PET-MAD-S 1.6+D3(BJ) (machine-learned potential) predicts that trigonal CGe2Si2Sn in P3m1, no. 156 has a bulk modulus of 89 GPa. PET-MAD-S 1.6 (machine-learned potential) gives hexagonal Ge3N8Sn3 in P-6, no. 174 (ε_biax = +1.2% in the (0001) plane) an energy relative to the unstrained cell of 3.295 meV/atom and a mean in-plane stress, positive in tension of 3.087 GPa. PET-OMat-S (machine-learned potential) gives rhombohedral CMo2Si in R-3m, no. 166 an elastic constant C11 of 248.4 GPa, an elastic constant C12 of 132.3 GPa, an elastic constant C13 of 188.9 GPa, an elastic constant C33 of 363.2 GPa and an elastic constant C44 of -7.28 GPa. PET-MAD-S 1.6 (machine-learned potential) predicts that rhombohedral AsK3Li3P in R3m, no. 160 (ε_biax = +0.8% in the (0001) plane) has an energy relative to the unstrained cell of 0.415 meV/atom and a mean in-plane stress, positive in tension of 0.296 GPa. GGA-PBE gives rhombohedral barium titanate (ε_biax = -2.4% in the (0001) plane) (remark: doubtful) a hole mass (harmonic mean over directions) of 1.369 m_e. GGA-PBEsol gives trigonal AlAs4In2Sb in P3m1, no. 156 (remark: doubtful) a density of states within about 0.2 eV of the Fermi level of 0.112 states/eV per atom. GGA-PBE predicts that AgCu2Al in R-3m (at 16 GPa) has a lattice constant a of 4.153 Å, a lattice constant c of 20.41 Å, a density of 8.561 g/cm³, a mean distance to the nearest neighbour of 2.473 Å, a shortest distance from Al to its first shell of neighbours of 2.514 Å and a longest distance from Al to its first shell of neighbours of 2.839 Å. r2SCAN+D3(BJ) gives AgCuBr2 in P-4m2 (on the lattice of AgCuCl2) a theoretical band gap of 1.01 eV.